Simulation summary

HISS gives oxygen vacancy with 2 incorporated fluorine atoms near the interface of amorphous HfO2 on amorphous In2O3 (1.0 Å from interface 1 on the amorphous HfO2 side) (remark: one site in one model; shallow levels aren't counted) a stable charge across the gap of amorphous In2O3 of 0.00 e.